We ran r2SCAN+rVV10 on the band of the Si-O stretch of OH bonded to Si (mixed with the motion of the slab's own bonds; 3 modes per cell) at the reacting site before the step O-HfBr3* + H2O → O-HfBr2(OH)* + HBr (earlier: HfBr4 binds at O-H and loses Br as HBr) on α-cristobalite SiO<sub>2</sub>(101) with a single-silanol density of 4.9 nm⁻² (slab model with a cell area of 1.6 nm²) (remark: such values missed their lab check in r2SCAN+rVV10) and found that its intensity-weighted centroid of the harmonic frequencies is 970 cm⁻¹ and its harmonic frequency with H replaced by D is 944 cm⁻¹.